Computed values

crystal  system  functional  remark  result
SiClI* -> SiI* + Cl* on δ-Ni₂Si(100) with Ni termination, in the b < a < c setting  -  optB88-vdW//rev-vdW-DF2  the same calculation in rev-vdW-DF2 missed its lab check; an adsorbate has partly split  forward barrier Ea,fwd, referenced to the adsorbed reactant 0.70 eV
diffusion of the Al self-interstitial along the Σ9 (221)[1-10] symmetric tilt grain boundary in CsCl-type NiAl  -  RPBE  not checked against measurements; the defect's lowest form includes an antisite, and might come apart  segregation energy relative to the same defect in bulk NiAl (negative = favourable) -4.56 eV
isolated slab with 8 metal-atom layers built from bulk ferroelectric Pca21 Hf₀.₅Zr₀.₅O₂ in the (011) orientation  polar axis c, Hf and Zr in alternate planes, with 1 × (F⁻ added on the positive face and H⁺ added on the negative face) per 37 Å² cell  PBEsol on r2SCAN+rVV10 geometries  not checked against measurements; rough, as the bare film leaves this phase  E(products) − E(reactants) per pair of charges put on the faces when the bare slab takes up HF -1.440 eV
transition state of the gas-phase protolysis Ni(CH2CHCH2)Cp + N2H4 → Ni(NH2NH)Cp + CH3CHCH2  singlet path  ωB97X-D3(BJ)  -  interatomic distance R(H-C) of the incipient bond 1.33 Å; Mayer bond index for the forming H-C bond 0.61
Ru(0001) with one hcp-bound O atom per four top-layer Ru atoms (2×2 periodicity)  surface Ru atom (bonded to O and 9 Ru, and to N of the adsorbate; 1.1 Å below the adsorbate-free surface's top heavy atom; one of 2 alike) beside adsorbed atomic N, coverage 0.99 per nm²  r2SCAN on r2SCAN+rVV10 geometries  -  ground-state Bader charge of Ru 0.44 e; final-state Bader charge of Ru, including the core-hole charge 0.10 e
gas-phase protolysis MoCp(CO)2(NO) + HCl → MoCl(CO)2(NO) + CpH  -  PW6B95-D3(BJ)//ωB97X-D3(BJ)  the same calculation in ωB97M-V missed its lab check on transition metals' reaction enthalpies  ΔHr(T = 298 K) 102.8 kJ/mol
W cluster with 5 atoms on Rh(111)  -  PBEsol  the same calculation in r2SCAN+rVV10 missed its lab check; reactions weren't searched for, so a lower one may exist  energy of the configuration with broken surface bonds relative to the lowest-energy intact one -1.09 eV
wz-Al₀.₇₅Sc₀.₂₅N with a cation-site Y concentration of 4.17%  stress-free, one quasi-random Al34Sc12Y2N48 cell, single domain  PBEsol  not checked against measurements  C11 296 GPa; C12 144 GPa; C13 127 GPa; C33 216 GPa; C44 94 GPa